Simulation summary

Rh5AuIn4 in P4/mmm | r²SCAN | bare plasma frequency ωpl: 3.84 eV | Fermi-surface rms average of vF: 5.07 ×10⁵ m/s | ρ0 × λ: 19.8 ×10⁻¹⁶ Ω m² | lowest plasma frequency ωp: 3.28 eV | maximum plasma frequency: 4.09 eV | ρλ along the most favorable axis: 17.1 ×10⁻¹⁶ Ω m²
monoclinic RbWO(P₂O₇) in P2₁/c, #14 | r²SCAN+U | VBM offset between the two spin channels: 1.91 eV | CBM offset between the two spin channels: 0.44 eV
Ba2PdAu in P4/mmm | r²SCAN | average interband contribution to Im(ε) in the 800–2500 nm range: 5.2
rhombohedral NaMgCl₃ in R3̄, #148 | HSE06 | calculated band-gap energy: 6.78 eV